Calculated properties

Pr3RuI3 (P21/m); r2SCAN+rVV10; bulk modulus 27 GPa
Ba2CuTaO6 (Fm-3m); r2SCAN; bulk modulus 152 GPa
La3Ag4Ga4 (Immm); r2SCAN; bulk modulus 70 GPa
HfTa2NbC4 (P2/m); r2SCAN; bulk modulus 309 GPa